DFT-PBEsol gives MgZn3STe3 [Pmm2] (remark: doubtful) a low-frequency dielectric constant of 10.4. DFT-PBEsol gives KHg2AlS4 [I222] a low-frequency dielectric constant of 10.5.